atomic H adsorbed on Ru/Si-terminated CsCl-type RuSi(110) precovered with 14.4 H per nm², 0.97 nm² of surface per periodic cell / RPBE//rev-vdW-DF2 (remark: the same calculation in rev-vdW-DF2 missed its lab check on clean surfaces) / formation energy (against H2(g)): 0.05 eV / change in adsorption energy from the clean surface (positive if weaker): 0.14 eV
extra hydrogen atom in an interstitial position near the boundary between Al2O3 (amorphous) and MoS2 (monolayer), 2.4 Å into the amorphous Al2O3 from interface 1, bonded to 1 O at charge +1, bonded to 1 H at charge -1, Fermi level at the VBM of monolayer MoS2, against H2 molecules / HISS (remark: one site in one model; its depth differs with its charge; not checked against measurements) / formation energy (charge +1): -2.33 eV
N(CH3)2(ads) on the mixed Ni–Si termination of NiSi(010) (unit cell edges b < a < c) / RPBE//rev-vdW-DF2 (remark: the same calculation in rev-vdW-DF2 missed its lab check) / formation energy (against CH4(g), NH3(g) and H2(g)): 1.96 eV
OH on O/Ir(211) at an O precoverage of 9.1 atoms/nm², 1.09 nm² of surface per periodic cell / RPBE//rev-vdW-DF2 (remark: the same calculation in rev-vdW-DF2 missed its lab check on clean surfaces; the layer rearranges into a higher form than its reference, and a lower one may exist; the layer has a lower arrangement that the search missed; the search may have missed a lower arrangement of the layer) / formation energy (against H2O(g) and H2(g)): 0.70 eV / change in adsorption energy from the clean surface (positive if weaker): 0.99 eV
self-trapped holes (a peroxide at charge +2) in amorphous Ga-Zn oxide (Ga:Zn = 1:1), VBM-site average, EF = E_CBM, vs. defect-free film / HSE06 (relaxed in HSE06) (remark: a learned potential made the glass; not checked against measurements, and a related check on crystals missed) / formation energy (charge +2): 4.43 eV / formation energy (charge +1): 2.54 eV
CH3O adsorbed on the (111) face of rhodium already covered with 1.9 cyclopentadienyl ligands per square nanometer, 1.57 nm² of surface per periodic cell / r2SCAN+rVV10//rev-vdW-DF2 (remark: the same calculation in rev-vdW-DF2 missed its lab check on clean surfaces; the slab's lower magnetic state isn't used) / formation energy (against CH4(g), H2O(g) and H2(g)): 0.96 eV
Al(dmap) adsorbed on Al/Cu-terminated η2-CuAl(001) (axes b < c < a), dmap: 1-dimethylamino-2-propoxide / optB88-vdW//rev-vdW-DF2 (remark: the same calculation in rev-vdW-DF2 missed its lab check) / formation energy (against Al(s), CH4(g), H2O(g), NH3(g) and H2(g)): 1.72 eV
interstitial H near the interface of HfO2 on Ge(001), 3.9 Å into the Ge from interface 1, the upper (001) face of Ge against HfO2, bonded to 1 Ge at charge +1, bonded to 1 Ge at charge -1, Fermi level at the VBM of Ge, against H2 molecules / HISS (remark: one site in one model; its depth differs with its charge; not checked against measurements) / formation energy (charge -1): 2.16 eV